## m-hafnium oxide, pair made of a substitutional Sr impurity at the Hf site and a substitutional Ta impurity at the Hf site (Sr(Hf)–Ta(Hf)), charge -2, spin 1/2, about C1 symmetry, nucleus: Hf with 7 O at 2.07 to 2.26 Å, 3.41 Å from the atom with the most spin
r2SCAN on HSE06 geometries results
atomic spin population (Voronoi partitioning): 0.013 electrons